formula	space group	case	method	remark	γ_surf [J m-2]
Ga5As3S3	Pmm2	(100) surface	r2SCAN+rVV10	-	0.84
CaAl3 (2 1 0)	No. 221	-	r2SCAN	perhaps lowered by a distortion	0.65
K19BaO(CN2)8F3 (0 1 0)	No. 5	-	r2SCAN+rVV10	may be polar	0.41
La6Cu5Sb8 (0 0 1)	No. 17	-	r2SCAN	-	0.93
Ba3Bi2Zn2Sc2O5 (1 0 5)	No. 139	-	r2SCAN	may be polar	0.72
CdAl3PbAs5 (1 0 1)	No. 1	-	r2SCAN	may be polar	0.75
YHfTaB6 (30-32)	No. 187	-	r2SCAN	-	2.76
NbOBr3 (1 0 0)	No. 113	-	r2SCAN+rVV10	-	0.15
IrOs2O6 (2 1 1)	No. 60	-	r2SCAN	-	1.52
CaInN	P63mc	(10-10) surface	r2SCAN	-	0.74
Cs2Au (10-10)	No. 194	-	r2SCAN+rVV10	-	0.06
Na12Nb4O15(O2)	No. 8	(1 1 0)-oriented surface	r2SCAN	-	0.69
Ba4LaSbSe4 (1 1 0)	No. 87	-	r2SCAN+rVV10	-	0.57
Ta4FeSiB2 (1 1 0)	No. 140	-	r2SCAN	-	3.23
RaPb2TeSe2 (01-11)	No. 164	-	r2SCAN	-	0.29
Rh5Cu (1 0 1)	No. 123	-	r2SCAN	-	2.45
LiMnPd2 (1 1 1)	No. 225	-	r2SCAN	-	1.43
Ac2CuGa3 (10-11)	No. 191	-	r2SCAN	-	1.08
Ta2CSe (0001)	No. 156	-	r2SCAN	-	0.05
Ca3Pt2 (1 0 0)	No. 127	-	r2SCAN	-	0.87
HfCu4Ag (1 1 1)	No. 216	-	r2SCAN	-	1.81
Sr6Ru5O18 (0001)	No. 148	-	r2SCAN	-	0.62
BaNiO2	Pnma	(010) surface, no spin	r2SCAN+rVV10	-	0.91
MgNb2Ir2Zn3 (2 1 3)	No. 122	-	r2SCAN	may be polar	2.05